Task: estimate the PBE result for gamma-CuTi (P4/nmm) (-2% uniaxial strain along [001]).
Answer: density of states within about 0.2 eV of the Fermi level 0.602 states/eV per atom, mean Fermi velocity 3.620 10⁵ m/s, energy relative to the unstrained cell 2.328 meV/atom and uniaxial stress, positive in tension -2.415 GPa

Q: What does r2SCAN give for FeRuBi<sub>2</sub>O<sub>6</sub> (R3) (+3% biaxial strain in the (0001) plane, other dimensions held)?
A: The density of states within about 0.2 eV of the Fermi level is 0.629 states/eV per atom, the spin polarisation near the Fermi level is 1.77 % and the largest spin moment on one atom is 3.931 μB.